First-principles data

In3AlNAs3 (R3m) | r²SCAN | V/N 23.7 Å³/atom
trigonal Zr3S2Se2Te2 (No. 164), -2% biaxial strain parallel to (0001) | r2SCAN+D3(BJ) | average DOS within approximately ±0.2 eV of the Fermi level 0.203 states/eV per atom | strain energy per atom 8.241 meV atom⁻¹ | mean biaxial stress (tension positive) -2.642 GPa
monoclinic Au2Co2TeO6 (No. 12), +4.5% biaxial strain parallel to (010) | r²SCAN | max. atomic spin moment m_s 2.672 μ_B | mean biaxial stress (tension positive) 8.679 GPa
tetragonal Sc4Rh8Zn2InGa (No. 139) | PET-OMat-S (machine-learned potential) | shear modulus (VRH average) 66.59 GPa | VRH-averaged elastic modulus E 173.7 GPa | elastic stiffness constant C11 225.4 GPa | elastic stiffness constant C12 109.3 GPa | elastic stiffness constant C13 108.6 GPa | elastic stiffness constant C33 227.3 GPa
TiCu3 (Pm-3m) | HSE | magnetic moment per atom 0.64 Bohr magnetons per atom
orthorhombic KCO2H (No. 63) | HSE | a-axis lattice constant 5.912 angstrom | b-axis length 6.866 angstrom | cell parameter along the c axis 7.048 angstrom | ρ_calc 1.953 g/cm³ | average nearest-neighbor distance ⟨d_NN⟩ 1.515 angstrom | distance from potassium to the closest atom in its first coordination shell 2.845 angstrom
FeB-type hafnium monosilicide | MACE-MPA-0 (machine-learned potential) | shear modulus (VRH average) 104.3 GPa | VRH-averaged elastic modulus E 257.1 GPa | Poisson's ratio (Hill) 0.233 | longitudinal wave speed c_L in a polycrystal 5.451 km/s | v_t (polycrystal) 3.217 km/s | θ_D from the mean sound velocity 412.5 K
tetragonal ZrMn2Pd9 (No. 123) | GGA-PBEsol | a-axis lattice constant 3.904 angstrom | cell parameter along the c axis 11.62 angstrom | ρ_calc 10.86 g/cm³ | average nearest-neighbor distance ⟨d_NN⟩ 2.725 angstrom | distance from palladium to the closest atom in its first coordination shell 2.702 angstrom | maximum first-shell Pd–neighbour separation r_max 2.790 angstrom